crystal; symmetry; case; method; remark; result
4H-SiC; -; magnesium replacing silicon adjacent to an interstitial hydrogen atom, in its lowest form at each charge; hybrid DFT (HSE06); not checked against measurements; "E_f(strained) − E_f(unstrained) for q = -1 at EF = E_VBM, hydrostatic ΔV/V0 = -1.5% 218 meV; E_f(strained) − E_f(unstrained) for q = -1 at EF = E_VBM, hydrostatic ΔV/V0 = +1.5% -220 meV; change in defect formation energy at -2% biaxial strain in the (001) plane for charge state -1, with the Fermi level at the VBM 496 meV; change in defect formation energy at +2% biaxial strain in the (001) plane for charge state -1, with the Fermi level at the VBM -675 meV; change in defect formation energy at -1% strain under uniaxial stress along [100] for charge state -1, most favorable orientation, Fermi level at the VBM 40 meV; change in defect formation energy at +1% strain under uniaxial stress along [100] for charge state -1, most favorable orientation, Fermi level at the VBM -163 meV"
ordered Hf0.5Zr0.5O2; Pc, no. 7; tungsten replacing hafnium adjacent to yttrium replacing zirconium, an ordered alloy, in its lowest form at each charge; hybrid DFT (HSE06); "the supercell may bias an open shell's anisotropy; not checked against measurements"; "E_f(strained) − E_f(unstrained) for q = -1 at EF = E_VBM, hydrostatic ΔV/V0 = -1.5% 86 meV; E_f(strained) − E_f(unstrained) for q = -1 at EF = E_VBM, hydrostatic ΔV/V0 = +1.5% -75 meV; change in defect formation energy at -2% biaxial strain in the (001) plane for charge state -1, with the Fermi level at the VBM 111 meV; change in defect formation energy at +2% biaxial strain in the (001) plane for charge state -1, with the Fermi level at the VBM -93 meV; change in defect formation energy at -1% strain under uniaxial stress along [100], charge state -1, Fermi level at the VBM -16 meV; change in defect formation energy at +1% strain under uniaxial stress along [100], charge state -1, Fermi level at the VBM 14 meV"
corundum (Al2O3); -; yttrium replacing aluminum adjacent to a native oxygen interstitial, in its lowest form at each charge; hybrid DFT (HSE06); "the supercell may bias an open shell's anisotropy; not checked against measurements"; "E_f(strained) − E_f(unstrained) for q = +2 at EF = E_VBM, hydrostatic ΔV/V0 = -1.5% 592 meV; E_f(strained) − E_f(unstrained) for q = +2 at EF = E_VBM, hydrostatic ΔV/V0 = +1.5% -583 meV; change in defect formation energy at -2% biaxial strain in the (001) plane for charge state +2, with the Fermi level at the VBM 1606 meV; change in defect formation energy at +2% biaxial strain in the (001) plane for charge state +2, with the Fermi level at the VBM -1149 meV; change in defect formation energy at -1% strain under uniaxial stress along [100] for charge state +2, most favorable orientation, Fermi level at the VBM 231 meV; change in defect formation energy at +1% strain under uniaxial stress along [100] for charge state +2, most favorable orientation, Fermi level at the VBM -265 meV"